First-principles data

| Compound | Symmetry | Theory | Magnitude of the valence-band spin splitting [meV] | VB spin-splitting coefficient α [eV Å] | Spin splitting of the conduction band [meV] | Conduction-band spin-splitting constant α [eV Å] |
|---|---|---|---|---|---|---|
| KNa2Tl3Br6 | C2/m, No. 12 | r2SCAN + SOC | 0.00 | 0.00 | 0.00 | 0.00 |